| Crystal | Symmetry | System | Method | Remark | Result |
|---|---|---|---|---|---|
| conversion of H2O2 and SiH3(GeH3) to H2O and SiH3(OGeH3) in an aqueous medium | - | non-ionized species at 1 mol·L⁻¹ in pure water, solvent not modeled explicitly | ωB97M-V/C-PCM//B3LYP-D4 | checked against only a few measurements | Gibbs energy of reaction at 25 °C -424.4 kJ/mol |
| PtCl2(CO)2* + SiCl3* → PtCl(CO)2* + SiCl4* on the Si-terminated PtSi(011) surface (b < a < c) | - | - | harmonic transition-state theory on r2SCAN+rVV10//rev-vdW-DF2 | the same calculation in rev-vdW-DF2 missed its lab check on barriers; a pose with a barely broken bond is lower; further bonds break past the saddle | log10 of the forward rate constant in s⁻¹ (200 °C, per site at unit coverages) 7.6; log10 of the forward rate constant in s⁻¹ (300 °C, per site at unit coverages) 8.5; log10 of the forward rate constant in s⁻¹ (400 °C, per site at unit coverages) 9.1 |
| clean (110) surface of RuAl | - | surface Ru atom (bonded to 6 Al and 4 Ru, and to C and O of the adsorbate; 0.2 Å above the adsorbate-free surface's top heavy atom) beside intact adsorbed CO2, coverage 1.00 × 10¹⁴ cm⁻² | RPBE ΔSCF on r2SCAN+rVV10 geometries | its lab check passed, but had no case like this; its calibration, in a metal, may not carry over | core-level Ru 3d5/2 binding energy (from the Fermi level, calibrated to one measured line) 279.12 eV |
| cubic Nb | Im-3m, no. 229 | shear plane (110), shear direction [1-11], remaining stresses zero | DFT (r2SCAN) | the structure may change to another form before the highest stress | shortest Nb-Nb distance (among the unstrained crystal's neighbours, at the highest stress) 2.72 Å; longest Nb-Nb distance (among the unstrained crystal's neighbours, at the highest stress) 3.59 Å |